DFT results

| Crystal | Symmetry | experimental value | Method | Result |
|---|---|---|---|---|
| hexagonal Ir3RuTm2 | P6_3/mmc, No. 194 | - | phonons alone in r2SCAN, at 300 K | r2SCAN electron mean free path at 300 K 3.3 nm |
| cubic TiEuO3 | - | density 6.952 g/cm³ (perovskite type, X-ray cell volume) | r2SCAN | mass per unit volume 6.95 g cm⁻³; signed distance to the hull of all other phases (positive above) 14 meV per atom; E_coh per atom 6.53 eV atom⁻¹ |
| monoclinic SnTi2Cu2O8 | C2/m, No. 12 | - | r2SCAN+U | heat of formation -2.09 eV atom⁻¹ |
| La3BiO2Se | R3m | - | r2SCAN+rVV10 | mass per unit volume 7.02 g cm⁻³; signed distance to the hull of all other phases (positive above) 122 meV per atom; E_coh per atom 6.06 eV atom⁻¹ |